DFT results

2H-WSSe (space group P63mc)
functional: GGA-PBE
hole eff. mass (directional harmonic avg.): 0.691 mₑ